Calculated properties

HSE gives interstitial F diffusion in rhombohedral lanthanum aluminate [R-3c] (path: the lowest for long-range travel within one plane, charge +1) (remark: rough, as the host's stress is far from linear; depends on the cell's size; a rival form or path lies close; not checked against measurements) a migration volume (positive if pressure raises the barrier) of 2.2 Å³, a slope of the migration barrier with tensile biaxial strain in the (001) plane of 24 meV/%, a slope of the migration barrier with tensile strain under uniaxial stress along [100] (minimum over orientations) of -100 meV/% and a slope of the migration barrier with tensile strain under uniaxial stress along [100] (maximum over orientations) of 65 meV/%.